DFT results

CrVO$_{3}$(OH) (space group Pm, No. 6) / r2SCAN+U / magnetic moment per atom 0.57 μB/atom
cubic double perovskite Sr$_{2}$MnTeO$_{6}$ / r2SCAN / volume per atom 13.0 Å3/atom
elpasolite Rb$_{2}$KCoF$_{6}$ / r2SCAN / electronic part of the relative permittivity at the r²SCAN level 2.25
HgAu$_{2}$Se$_{2}$ (space group C2/c, No. 15) / r2SCAN+rVV10 / crystallographic density D$_{x}$ 9.68 g/cm3 / ΔE vs. competing phases 42 meV/atom / cohesive energy per atom 2.85 eV atom⁻¹
ZrNiAl-type LaPdSn / r2SCAN / formation energy -0.98 eV atom⁻¹
titanium trichloride (space group C2, No. 5) / r2SCAN+U+rVV10 / formation energy -1.85 eV atom⁻¹ [measured: TiCl3 (phase not stated): formation enthalpy = -172.3 kcal/mol (298 K, reduction equilibria)]
SrLaCoO$_{4}$ (space group P4/nmm, No. 129) / r2SCAN+U / crystallographic density D$_{x}$ 5.82 g/cm3 / ΔE vs. competing phases 41 meV/atom
Ti$_{3}$AlN (space group Cmcm, No. 63) / r2SCAN / formation energy -1.09 eV atom⁻¹
NaTi$_{2}$Cd$_{2}$C (space group P6$_{3}$/mmc, No. 194) / r2SCAN / bulk modulus K 67 GPa
BeGeN2 (space group Pna21) / derived from the RPA on formation and cohesion (on PBEsol's orbitals) / formation energy per nitrogen atom in the random phase approximation -1.44 eV
MgMnZn$_{2}$ (space group Fm$\bar{3}$m, No. 225) / r2SCAN / highest magnetic moment on any atom 3.89 μB / magnetic polarization J 0.71 T / Fermi-level spin polarization magnitude 34 % / energy advantage of parallel spin alignment over the best alternative arrangement 141.4 meV per magnetic atom
RbNiZn$_{4}$Sb$_{2}$ (space group P4/mmm, No. 123) / r2SCAN+rVV10 / crystallographic density D$_{x}$ 5.91 g/cm3 / ΔE vs. competing phases 181 meV/atom / cohesive energy per atom 2.38 eV atom⁻¹ / density of states at the Fermi level 0.51 per eV per atom